First-principles data

compound; space group; case; method; remark; CBM depth below vacuum [eV]
CsMgBi; P4/nmm; (100) surface, 10.0 Å film; HSE12s; -; 2.32
MgHg2Zn2Te5; R3m; (11-20) surface, 6.7 Å film; DFT-r2SCAN; -; 3.74
rubidium ozonide (RbO3); P2_1/c; (001) slab, slab thickness = 11.2 Å; DFT-HSE06; -; 3.39
CuPt-ordered InGaSb2; R3m; (11-20) surface, 8.9 Å film; DFT (LDA); -; 4.13
Ba2BiI; R-3m; (11-20) surface, 12.6 Å film; HISS; -; 2.34
Ag2GeS4Sr; I222; (001) slab, slab thickness = 7.6 Å; optB88-vdW; -; 4.16
BaSb2Zn2; P-3m1; (11-20) slab, slab thickness = 4.5 Å; r2SCAN+D3(BJ)-ATM; -; 2.62
AgAuK2Te2; P-6m2; (11-20) slab, slab thickness = 9.4 Å; BEEF-vdW; -; 3.10
SnGe2SeTe2; Cm; (010) surface, 6.3 Å film; HSE03; -; 4.23
cadmium(II) chloride (CdCl2); R-3m; two-dimensional crystal, 1L; DFT (LDA); -; 4.40
CdGa2HfO6; P-3m1; (10-10) slab, slab thickness = 11.9 Å; DFT-r2SCAN; -; 4.05
CaC2-type barium peroxide; -; (100) slab, slab thickness = 20.8 Å; HSE12; -; 1.16
Ga2Ge2O7; P2_1/c; (010) slab, slab thickness = 9.7 Å; DFT-PBEsol; -; 5.87
O3VZn; P-1; (001) slab, slab thickness = 19.9 Å; DFT-r2SCAN; -; 4.44
AgAsNa2S4; I-4; (100) slab, slab thickness = 3.5 Å; TASK; -; 3.18
ZnBi2O4; C2/m; (010) surface, 8.5 Å film; r2SCAN+rVV10; -; 3.00
AsAu2RbS4; I222; (010) slab, slab thickness = 11.8 Å; GAM; -; 3.86
Mg6NSi2; Fm-3m; (111) slab, slab thickness = 9.8 Å; DFT-PBEsol; -; 3.71
scheelite-type rubidium perrhenate; -; (001) slab, slab thickness = 13.0 Å; DFT-PBEsol; -; 3.25
BRbS2; -; (11-20)-oriented slab, ~8 Å thick; DFT-PBEsol; -; 1.39
F6In2Ti; C2/m; (010) slab, slab thickness = 7.5 Å; DFT-r2SCAN; -; 4.36
CdHK2Sb; P2_1/m; (100) slab, slab thickness = 7.1 Å; LAK; -; 1.09
ε-FeHO2; -; (100) slab, slab thickness = 8.3 Å; DFT-HSE06; doubtful: this k-mesh is coarse for a metal; 4.45
barium manganese fluoride (BaMnF4); Cmc2_1; (010) slab, slab thickness = 7.5 Å; r2SCAN+rVV10; not the ground state; 1.67